RbK2P in Fm-3m; HSE; ΔEf: -0.19 eV per atom
BeHgZnS3 in Imm2, As substituting for S (next to 2 Be), 1 in 15; PBEsol0 (remark: doubtful); calculated maximum gap around the Fermi energy: 1.417 eV